Within r2SCAN on r2SCAN+rVV10 geometries, one Ar atom in amorphous Nb2O5 (at one cell's bottleneck, in a ring of 6 Nb and 6 O atoms, centred 2.04 Å from the nearest atom of the undisturbed glass, closest contact Ar to O 2.71 Å) (remark: not checked against measurements; a learned potential made the glass; bonds of the glass change) is found to have a percolation barrier for permeation through the glass, measured from the free gas of 1.13 eV and a migration barrier from the lowest-energy site to the highest saddle point on the most favorable path through the glass of 1.17 eV.
Within harmonic transition-state theory on rev-vdW-DF2, the reaction MoO2(acac)2* → MoO2(CH3C(O)CC(CH3)O)(acac)* + H* on Mo(110) (acac: acetylacetonate) (remark: this method missed its lab check on barriers; close to its periodic image, so may depend on the cell's size) is found to have a log10 of the reverse rate constant in s⁻¹ at 300 °C, per site at unit coverages of -1.9.